DFT results

m-HfO2, interstitial Ag, charge 0, spin 1/2, about C1 symmetry, nucleus: O with 3 Hf at 2.03 to 2.15 Å, 2.56 Å from the atom with the most spin / DFT-HSE06 (remark: this charge is never the stable one; the sign means little, as η is near 1) / ¹⁷O quadrupole coupling constant 0.76 MHz / quadrupolar asymmetry parameter ηQ 0.92
α-Al2O3 (R-3c), Mo on Al's site, charge +2, spin 1/2, about C1 symmetry, nucleus: O with 3 Al at 1.89 to 2.05 Å and 1 Mo at 1.93 Å, 1.93 Å from the atom with the most spin / r²SCAN on HSE06 geometries / ¹⁷O quadrupole coupling constant 2.97 MHz / atomic spin population (Voronoi partitioning) 0.073 electrons